First-principles data

At the PBEsol on HSE06 geometries level, a pair made of an oxygen vacancy and a fluorine atom occupying an oxygen lattice site (V<sub>O</sub>–F<sub>O</sub>) in ZrSiO<sub>4</sub> (zirconium silicate) (I4<sub>1</sub>/amd, no. 141) (charge 0, spin 1/2, about Cs symmetry, nucleus: F with 2 Zr at 2.09 to 2.28 Å and 1 Si at 2.33 Å, part of the defect, 2.33 Å from the atom with the most spin) (remark: this charge is never the stable one; in a test radical the isotropic part was over 25% off the all-electron value) shows a ¹⁹F isotropic hyperfine interaction A<sub>iso</sub> of 347 MHz and an anisotropic ¹⁹F hyperfine constant b (A∥ = a + 2b) of 43.7 MHz.
At the DD-PBE0 on HSE06 geometries level, Al on Si's site next to F on O's site in Si2N2O (Cmc21) (charge -1, spin 1/2, about C1 symmetry, nucleus: F with 1 Al at 1.84 Å and 1 Si at 1.93 Å, part of the defect, 1.93 Å from the atom with the most spin) (remark: this charge is never the stable one) shows a ¹⁹F isotropic hyperfine interaction A<sub>iso</sub> of 949 MHz, an anisotropic ¹⁹F hyperfine constant b (A∥ = a + 2b) of 243 MHz and a spin-up minus spin-down electron count in the atom's Voronoi cell of 0.154 electrons.
At the HSE06 level, Ca on Hf's site next to F on O's site in monoclinic HfO2 (P21/c) (charge 0, spin 1/2, on the O site with 3 Hf at a mean 2.08 Å, about C1 symmetry, nucleus: F with 2 Hf at 2.09 to 2.22 Å and 1 Ca at 2.23 Å, part of the defect, 2.94 Å from the atom with the most spin) (remark: this charge is never the stable one; in a test radical the isotropic part was over 25% off the all-electron value) shows a ¹⁹F isotropic hyperfine interaction A<sub>iso</sub> of 0.22 MHz and an anisotropic ¹⁹F hyperfine constant b (A∥ = a + 2b) of 3.05 MHz.